Computed values

With LDA, we obtain for antipolar orthorhombic (Pbca) Hf0.5Zr0.5O2 with Gd on 6.25% of the cation sites and compensating vacancies on 1.56% of the O sites (clamped to the polar phase's (001) plane at +3% biaxial strain, in its own lowest orientation, one quasi-random Hf15Zr15Gd2O63 cell) (remark: not checked against measurements) a minimum pseudocubic lattice parameter of 4.863 Å, a pseudocubic lattice parameter bpc, with apc ≤ bpc ≤ cpc of 5.166 Å and a longest cell edge in the pseudocubic setting of 5.369 Å.

Calculations on sulfur grain-boundary diffusion along the CSL Σ5 (310)[001] symmetric tilt boundary in face-centred cubic copper with RPBE (remark: the same calculation in r2SCAN missed its lab check) yield an Em of the substitutional S–Cu vacancy pair along [001] of 0.49 eV, an Em of the substitutional S–Cu vacancy pair along [13̄0] of 0.60 eV, a sulfur interstitial or interstitialcy migration barrier in the [001] direction of 0.31 eV and a sulfur interstitial or interstitialcy migration barrier in the [13̄0] direction of 0.89 eV.

With rev-vdW-DF2//r2SCAN+rVV10, we obtain for the reaction BuSH → SBu* + H* (by S-H scission, opening one of the surface's Si-Si bonds; BuSH = butanethiol) on dimerized Si(100)-(2×1) surface saturated with one H atom per dimer atom (supercell area of 1.18 nm²) (remark: r2SCAN+rVV10 missed its lab check on barriers) an activation barrier relative to the adsorbed state of 1.31 eV and a TS energy relative to separated reactants of 0.92 eV.

Calculations on atomic I adsorbed on Ru/Si-terminated CsCl-type RuSi(110) precovered with 2.9 Me-amd per nm² (1.7 nm² cell, Me-amd: N,N'-dimethylacetamidinate) with r2SCAN+rVV10//rev-vdW-DF2 (remark: the same calculation in rev-vdW-DF2 missed its lab check on clean surfaces; the layer rearranges into a higher form than its reference, and a lower one may exist) yield a ΔE_ads (negative for stable adsorption) of -2.65 eV.